We ran HSE06 on Sc4PtNi2Al (R-3m, no. 166) (-0.5% equibiaxial strain in (0001)) and found that its calculated band gap is 0.0 eV.